* dissociative attachment process e + SOF3 → F⁻ + SOF2 in the gas phase: CCSD(T)//ωB97X-D3(BJ) (remark: not checked against measurements) 0 K thermochemical threshold energy -2.50 eV
* methylated silica glass (SiCOH) with equal numbers of methyl groups and Si atoms (simulation cell Si22C22O33H66), one Ar atom, lowest-energy solute site in one amorphous cell, centred 2.39 Å from the nearest atom of the solute-free host, minimum solute–host separation r(Ar–H) = 2.73 Å: r2SCAN on r2SCAN+rVV10 geometries (remark: not checked against measurements; the glass is a bond-switching model) E_sol (vs. free gas, < 0 if bound) 0.01 eV